DFT results

Calculations on Pt₂Pd₂Sr₂P₃ (I4̄m2, No. 119) with r2SCAN yield a magnetization M of 0.00 μB/atom. Calculations on Pd₃Ca₂Ge (R3̄m, No. 166) with r2SCAN yield a magnetization M of 0.00 μB/atom. With r2SCAN+rVV10, we obtain for Cs₂Sr₂C₃O₉(100) (I2₁3, No. 199) a surface formation energy of 0.58 J m⁻². Calculations on TiHf₃O₈ (I4̄2m, No. 121) with HSE06 yield a computed smallest direct band-gap energy Eg,dir of 5.33 eV. With r2SCAN+rVV10, we obtain for MgSbS2Cl (C2/m) a density of 3.66 g cm⁻³, an energy relative to competing phases of 7 meV per atom and an atomisation energy per atom of 3.59 eV per atom. Calculations on the (001) surface of Fe6PbGe (P4/mmm) with RPBE yield an Ead of O using RPBE of -0.768 eV. With r2SCAN, we obtain for Ga₂Pd₂La (P4/nmm, No. 129) an average volume per atom of 19.6 Å³/atom. With r2SCAN, we obtain for a neutral Ni vacancy in SrNi4O8 (R-3m) (Ni-rich) an E_f of 4.41 eV. Calculations on substitutional Al on the Ti site (Al_Ti) in PZT 60/40 (Pb₅Zr₃Ti₂O₁₅) (Cm, No. 8) with the study of a defect (r2SCAN, along one configuration coordinate) yield a FWHM of the defect emission band at room temperature of 0.60 eV and a HR factor of the defect of 21.2. Calculations on MnNbSe5 (P21/m) with r2SCAN+rVV10 yield an interlayer sliding barrier of 4.21 meV/Å^2 and an energy barrier for interlayer sliding at the more resistant gap if two exist of 4.21 meV/Å^2. With PBEsol, we obtain for Ir₂Nb₂Pr (I4/mmm, No. 139) (remark: 4f moments left out) a magnetization M of 0.00 μB/atom. With r2SCAN+rVV10, we obtain for a neutral Se vacancy (V_Se) in InGeSe₃ (P3̄1m, No. 162) (μ_Se at the Se-rich limit) an E_f of 1.57 eV. Calculations on the (10-1) surface of K2Hf3Se6 (C2/m) with r2SCAN yield a work function of 3.10 eV. Calculations on Rb3CdI5 (I4/mcm) with HSEsol yield a formation energy per atom of -1.32 eV per atom. With r2SCAN+rVV10, we obtain for AgCu₂Y₂(041) (Cmmm, No. 65) a surface formation energy of 1.31 J m⁻². Calculations on SnCuLa (P6₃/mmc, No. 194) with r2SCAN yield a magnetization M of 0.00 μB/atom. With r2SCAN, we obtain for PdMn₅S₈ (C2/m, No. 12) an average volume per atom of 18.7 Å³/atom. With r2SCANh, we obtain for SnZn₇Cu₁₆Si₈S₃₂ (Cm, No. 8) a magnetization M of 0.00 μB/atom. Calculations on ZrHf₄N₄ (I4/m, No. 87) with HSE06 yield a computed electronic band gap of 0.00 eV. With r2SCAN+U, we obtain for laihunite (Fe₃Si₂O₈) (face: (1 0 2)) a ΔG_OH* of 0.45 eV. Calculations on mercurous nitrate (HgNO₃) (P2₁, No. 4) with HSE06 yield a computed electronic band gap of 4.30 eV. With HSE06, we obtain for Tc₃K₂S₆ (C2/c, No. 15) a computed electronic band gap of 1.75 eV. Calculations on Ho2FeAl8 (P4/mmm) with r2SCAN yield a density of 5.10 g cm⁻³, an energy relative to competing phases of 24 meV per atom and a Fermi-level density of states of 0.28 per eV per atom. With r2SCAN, we obtain for D022 titanium trialuminide(112) a ΔE_ads of undissociated H₂ at the r²SCAN level of -0.56 eV.